Simulation summary

Compound; Space group; System; measured; Method; Remark; Calculated electronic band gap [eV]
monoclinic GeTeS4; #10; -; -; HSE06+D3(BJ); -; 0.49
WRh3; Pm-3m; -; -; HSE06 hybrid DFT; -; 0.00
C2H2N2O; Pnma; at 2 GPa; -; B1WC; -; 5.17
FeSi-type cobalt monosilicide; -; -; -; HSE06 hybrid DFT; -; 0.00
FeRhPt; I4mm; +1.2% shear strain between [001] and [100]; -; PBEsol+DMFT; not the ground state; 0.00
In4AlN5; Cm; -0.5% biaxial strain in the (001) plane; -; MS0; -; 0.29
tetragonal ordered In0.75Ga0.25Sb; #121; +1% uniaxial strain along [110]; -; HSEsol; -; 0.16
rhombohedral Bi4Se3; #166; -; -; MS-B86bl; -; 0.00
W5Se8Te2; P3m1; on the lattice of Pt5Se8Te2; -; HSE06 hybrid DFT; -; 0.00
monoclinic Bi4SnSe4; #12; -; -; HSE06 hybrid DFT; doubtful: the gap is so narrow that the bands may be crossed or inverted; 0.12
orthorhombic silver antimony sulfide (AgSbS2); #62; -; AgSbS2 (phase not stated): band gap 1.73 eV; HSE06+D3; -; 2.05
PdNiIn4; P4/mmm; -; -; HSE06 hybrid DFT; -; 0.00
C10H10Cl2ZnN6O2; P-1; on the lattice of C10H10Cl2HgN6O2; -; HSE06+D3; -; 3.73
trigonal TaW3Se5Te3; #156; -; -; DFT (PBEsol); -; 0.00
orthorhombic Rh3Pt4; #71; -2.4% uniaxial strain along [001]; -; DFT (PBEsol); -; 0.00
trigonal Ca2H3Br; #164; +1.6% uniaxial strain along [0001]; -; DFT-LDA; -; 1.17
tetragonal Co2NiPd; #129; -; -; HISS; -; 0.00
C4Cl4S3; P-1; -; -; r²SCAN+D3(BJ); -; 1.98
orthorhombic BeHgGe2N4; #21; -; -; LAK; -; 0.00
Pb4SSe2Te; Imma; Imma order with 46% unlike pairs; -; WC; -; 0.18
rhombohedral In5N2As2Sb; #160; +1% uniaxial strain along [0001]; -; PBEsol+D3; -; 0.00
monoclinic VNi5; #12; on the lattice of TiNi5; -; r2SCAN meta-GGA; -; 0.00
Au3Sc3S3Te2Se; Cm; on the lattice of Au3In3S3Te2Se; -; r2SCAN meta-GGA; -; 0.00
hexagonal LaFI2; #194; -; -; PBEsol+D3(BJ); -; 2.49